Compound & Space group & Case & Theory & Remark & Result \\
\hline
Ga$_5$NiCoLa & C2 & - & DFT-PBEsol & - & density of states within about 0.4 eV of the Fermi level 0.422 states/eV per atom \\
Cd$_2$Zn$_2$Y$_2$Mg & P1 & - & DFT-r2SCAN & - & density of states within about 0.4 eV of the Fermi level 0.551 states/eV per atom; energy relative to the C2/m order 10.16 meV/atom \\
Cu$_3$LaO$_4$ & Pm$\bar{3}$n & - & HSEsol+SOC & - & density of states within about 0.4 eV of the Fermi level 0.303 states/eV per atom \\
CoPt12Ni3 & P4/mmm & - & DFT-PBEsol & - & density of states within about 0.4 eV of the Fermi level 1.412 states/eV per atom; spin polarisation near the Fermi level -29.45 %; largest spin moment on one atom 1.956 μB \\
Ag3AsO4 & P-43n & at 2 GPa & SG4 & - & density of states within about 0.4 eV of the Fermi level 0.315 states/eV per atom \\
Zn2SbNi3O8 & R-3m & - & rev-vdW-DF2 & not the ground state & density of states within about 0.4 eV of the Fermi level 0.238 states/eV per atom; spin polarisation near the Fermi level 86.18 %; largest spin moment on one atom 1.276 μB \\
VMo2O8 & P-3m1 & - & SCAN & - & density of states within about 0.4 eV of the Fermi level 0.203 states/eV per atom; spin polarisation near the Fermi level 98.95 %; largest spin moment on one atom 0.907 μB \\
ZnAg$_2$Au$_3$ & Cmmm & [100] axis strained uniaxially by -1.5% & DFT-r2SCAN & - & density of states within about 0.4 eV of the Fermi level 0.262 states/eV per atom; energy relative to the unstrained cell 0.168 meV/atom; uniaxial stress, positive in tension -0.312 GPa \\
PtSn$_2$TaTe$_8$ & P3m1 & - & rev-vdW-DF2 & - & density of states within about 0.4 eV of the Fermi level 0.567 states/eV per atom \\
Al$_5$NiAgBa & C2/m & [010] axis strained uniaxially by +1.5% & DFT-r2SCAN & - & density of states within about 0.4 eV of the Fermi level 0.299 states/eV per atom; energy relative to the unstrained cell 1.431 meV/atom; uniaxial stress, positive in tension 1.591 GPa \\
Sc6SnTe4S & C2/m & - & DFT-r2SCAN & - & density of states within about 0.4 eV of the Fermi level 0.535 states/eV per atom \\
Zn$_4$CuIr$_3$ & Cmcm & - & DFT-PBEsol & doubtful: it relaxed to a cell whose proportions differ from the given one's by over 8% & density of states within about 0.4 eV of the Fermi level 0.431 states/eV per atom; energy relative to the I4/mmm order -10.05 meV/atom \\